First-principles data

Crystal	Symmetry	Case	Method	Remark	Workfunction [eV]
orthorhombic intermetallic Ti7Rh	Immm	(100)-oriented surface, d_slab = 7.7 Å	r2SCAN	-	3.45
monoclinic intermetallic ZnGa4Al5	P2/m	(110)-oriented surface, d_slab = 8.1 Å	r2SCAN	-	4.38
tetragonal intermetallic Hf2ZnIn	P4/mmm	(110)-oriented surface, d_slab = 8.5 Å	HSE06	-	3.96
orthorhombic intermetallic ScPdGa	Pnma	(001)-oriented surface, d_slab = 7.5 Å	SOGGA	-	4.32
intermetallic CoCu4	-	thin (0001)-oriented layer, approx. thickness: 10 Å, orientation: {111} (parent cubic basis), substitution: Fe for outermost Cu	r2SCAN	-	4.87
tetragonal intermetallic YZn2Ga2	P4/nmm	(100)-oriented surface, d_slab = 8.1 Å	HSE06	-	4.15
tetragonal TaMoN (tantalum molybdenum nitride)	P4/nmm	(110)-oriented surface, d_slab = 6.5 Å	r2SCAN+SOC	-	3.79
NiCu	Pnma	(100) surface, 3.5 Å film	HSE06	doubtful	4.55
CaRhCoP2	I-4m2	(100) surface, 5.8 Å film	r2SCAN	-	4.20
SrPtIn4	Cmcm	(110) surface, 4.4 Å film	WC	-	3.39
tetragonal Cd4FeOSe4	I-4	(100)-oriented surface, d_slab = 13.6 Å	r2SCAN	-	5.05
tetragonal URh2Ge2 (uranium rhodium germanide)	P4/nmm	(100)-oriented surface, d_slab = 8.3 Å	r2SCAN	not the ground state	4.32
intermetallic NbPt2	-	thin (110)-oriented layer, around 10 Å in thickness	LDA	-	4.88
LaAg3Zn2	P63/mmc	(10-10) surface, 3.9 Å film	vdW-DF-C09	-	3.39
orthorhombic MnCo3B2 (manganese cobalt boride)	Fmm2	(110)-oriented surface, d_slab = 7.2 Å	PBEsol	-	4.65
tetragonal W3Si4 (tungsten silicide)	I4/mmm	(100)-oriented surface, d_slab = 6.3 Å	BLYP	-	3.96
tetragonal intermetallic WIr2Al	P4/mmm	(110)-oriented surface, d_slab = 4.0 Å	SCAN+rVV10	-	5.05
tetragonal BaPd2Sb2 (barium palladium antimonide)	P4/nmm	(100)-oriented surface, d_slab = 4.7 Å	PBEsol	-	3.55
monoclinic V2Te3 (vanadium telluride)	C2/m	ultrathin sheet, layer count 2	HSE06+D3(BJ)	-	4.70
cubic intermetallic VMo	Fd-3m	(110)-oriented surface, d_slab = 12.9 Å	r2SCAN+D3(BJ)-ATM	-	4.70
CaMg2Cu4	-	(100) film, about 13 Å thick (on the ordered crystal's own axes), with Ag for the outermost Cu	r2SCAN	-	3.88
monoclinic Ca3Ag2Ge4 (calcium silver germanide)	C2/m	(010)-oriented surface, d_slab = 4.4 Å	BEEF-vdW	-	3.63
NbMo	-	(110) film, about 9 Å thick, with Ta for the outermost Nb	BEEF-vdW	-	4.75
MgB	R-3m	(11-20) surface, 6.2 Å film	WC	-	4.13
tetragonal intermetallic NiCu2Zn3	P4/mmm	(101)-oriented surface, d_slab = 10.4 Å	PBEsol	-	4.42
IrCoAl2	-	(110) film, about 10 Å thick, with Ge for the outermost Al	PBEsol	-	4.94
cubic intermetallic ZrPtPdIn	F-43m	(110)-oriented surface, d_slab = 4.6 Å	r2SCAN	-	4.10
rhombohedral intermetallic YNiCuZn	R3m	(11-20)-oriented surface, d_slab = 8.3 Å	rMS-RPBEl	-	3.81
tetragonal intermetallic CoSn4	I4_1/acd	(110)-oriented surface, d_slab = 4.3 Å	PBEsol	-	4.41
Ti3SiC	-	thin (001)-oriented layer, thickness t ≈ 12 Å (ordered-cell indices), Ta substitution at the outermost Ti sites	r2SCAN	-	4.21
orthorhombic Y2CuO4 (yttrium copper oxide)	Cmce	(110)-oriented surface, d_slab = 7.4 Å	r2SCAN	-	4.40
orthorhombic intermetallic Ag2Cu7	Immm	(110)-oriented surface, d_slab = 6.3 Å	PBEsol	-	4.79